First-principles data

Within r2SCAN+rVV10, monoclinic In6Se3S2 (P21/m) is found to have a D_calc of 5.22 g/cm3, a ΔE vs. competing phases of 124 meV atom⁻¹ and a cohesive energy E_c of 3.23 eV per atom.

Within r2SCANh, tetragonal ordered Ba0.5Sr0.5ZrO3 (P4/mmm) is found to have an electronic part of the relative permittivity (ε_el) of 4.15, a min. optical phonon freq. (Γ point) of -9 1/cm and a frequency of the highest optical mode at the Γ point (LO–TO splitting included) of 798 1/cm.

Within r2SCAN+rVV10, CaY2Ge4O12 (Cmme) is found to have a bulk modulus B of 127 GPa.

rhombohedral yttrium arsenide (Y4As3) (R-3m) was studied in r2SCAN, where its D_calc equals 5.14 g/cm3, its ΔE vs. competing phases equals 52 meV atom⁻¹, its cohesive energy E_c equals 5.09 eV per atom and its density of states at the Fermi level equals 0.39 per eV per atom.

tetragonal intermetallic Ru5Rh4 (I4/mmm) was studied in r2SCAN+rVV10, where its E_form equals 0.0 eV per atom.

Within r2SCAN, RuGa2 (Fddd) is found to have a volume of 14 A^3/atom.

Within r2SCAN, orthorhombic calcium nickel ruthenium boride (CaNiRuB2) (Fdd2) is found to have a D_calc of 5.50 g/cm3, a ΔE vs. competing phases of 12 meV atom⁻¹, a cohesive energy E_c of 5.53 eV per atom and a density of states at the Fermi level of 0.21 per eV per atom.

The (10-1) surface of HgTeO3 (P-1) was studied in r2SCAN, where its valence band maximum below the vacuum level equals 6.4 eV.

Within r2SCAN, the (112) surface of γ-ZrH (P42/mmc) is found to have a workfunction of 2.9 eV.

Within r2SCAN, tetragonal ordered Mg0.5Hg0.5SiP2 (I-4) is found to have a bulk modulus B of 82 GPa.

cubic lanthanum terbium telluride (La6TbTe8) (Fm-3m) was studied in r2SCAN, with independent particles, where its film extinction coefficient at 365 nm equals 0.80 and its n_film(365 nm) equals 2.74.

hexagonal intermetallic Ag7Sn (P-6m2) was studied in r2SCAN+rVV10, where its middle principal plasma frequency normalised by the highest equals 0.79, its solar absorption efficiency of a flat surface equals 20 %, its daylight transmittance at a film thickness of 10 nm equals 30 %, its negative of the ratio of the real to the imaginary part of the permittivity at 633 nm equals 1.55, its R(633 nm) equals 79 % and its absolute reflectance anisotropy between polarizations at 633 nm equals 3 points.

Within r2SCAN+rVV10, monoclinic scandium niobium oxide (ScNb2O6) (P21/c) is found to have a D_calc of 5.11 g/cm3, a ΔE vs. competing phases of 48 meV atom⁻¹, a cohesive energy E_c of 7.02 eV per atom and a density of states at the Fermi level of 0.33 per eV per atom.

tetragonal SrHfO3 (I4/mcm) was studied in r2SCAN, where its r2SCAN high-frequency relative permittivity equals 4.08.

Within r2SCAN+D4, monoclinic Ge2SiP3 (C2/m) is found to have a D_calc of 3.45 g/cm3 and a ΔE vs. competing phases of 25 meV atom⁻¹.

tetragonal ZrOTe (P4/nmm) (temperature: 900, bands: hse06, doping: 21) was studied in Boltzmann transport at a constant relaxation time (r2SCAN's bands fitted to HSE06's, with spin-orbit coupling), where its p-type Seebeck coefficient S (CRTA, p = 10²¹ cm⁻³, T = 900 K) equals 130 uV/K, its m*_cond (p = 10²¹ cm⁻³, T = 900 K) equals 0.61 m_e, its complexity factor N_v*K* for p-type doping of 10²¹ carriers/cm³ at 900 K equals 4.5, its p-type PF_max (900 K, τ = 10 fs) equals 78.0 μW/(cm K²), its p-type PF_max (best axis, 900 K, τ = 10 fs) equals 112.4 μW/(cm K²) and its best-to-worst-axis S²σ ratio at 900 K, at the hole concentration that maximizes the best-axis S²σ equals 9.8.

hexagonal barium gadolinium palladium phosphide (BaGdPd2P2) (P63/mmc) was studied in r2SCAN (remark: the magnetic order is undecided), where its largest local moment equals 7.04 Bohr magnetons, its saturation magnetization equals 0.00 T, its abs((N_↑ − N_↓)/(N_↑ + N_↓)) at E_F equals 0.00 % and its ferromagnetic stabilization energy relative to the lowest competing magnetic order equals -2 meV per magnetic atom.

cubic intermetallic Zr3In (Pm-3m) was studied in r2SCAN, from the optical spectrum, where its ħω_p (Drude) equals 3.74 eV.

Within r2SCAN, the cubic intermetallic HfNbFe4(311) surface (F-43m) is found to have a specific surface energy of 2.6 J/m².

Within r2SCAN with the coupling to phonons, orthorhombic Ti5ON4 (Immm) is found to have a Sommerfeld constant from r2SCAN with any spin-orbit coupling correction included of 25.78 mJ/(mol K²).

hexagonal calcium ruthenium phosphide (CaRu6P4) (P-6m2) was studied in linear response in r2SCAN, where its electron-phonon coupling parameter λ_el-ph equals 0.34.

double perovskite NaLa2IrO6 was studied in r2SCAN, where its shear modulus G equals 50 GPa and its tensile modulus equals 132 GPa.

Within r2SCAN, tetragonal ordered CuIn0.5Ga0.5Te2 (I-4) is found to have a net magnetic moment μ of 0.0 μB per atom.

monoclinic RbZn(SO4)Cl (P21/c) was studied in r2SCAN, where its shear modulus G equals 11 GPa and its tensile modulus equals 29 GPa.